Computed values

crystal & space group & case & theory & remark & lowest zone-center optical phonon frequency (negative if imaginary) [1/cm] \\
\hline
LiAuSb & P4/nmm & - & MACE-MPA-0 (machine-learned potential) & - & -39.25 \\
hcp nickel & - & - & EAM (force field) & - & 135.0 \\
MnFe2 & P-3m1 & (0001)-plane biaxial strain: -4.5% & PET-OMat-S (machine-learned potential) & - & 153.9 \\
Zn2AsBr & R3m & - & PBE+D3(BJ) & - & 39.36 \\
Ru2NbN3 & P-3m1 & - & SevenNet-0 (machine-learned potential) & doubtful: it relaxed to a cell whose proportions differ from the given one's by over 8% & -76.13 \\
MnZr2Al & Fm-3m & - & PET-OMat-S (machine-learned potential) & - & 84.44 \\
ZrS2 & - & sheet, +1.5% uniaxial strain along a shortest lattice vector & DFT (PBE) & - & 140.0 \\
ordered AlAs0.75Sb0.25 & R3m & under 8 GPa & GFN1-xTB (tight binding) & - & -52.77 \\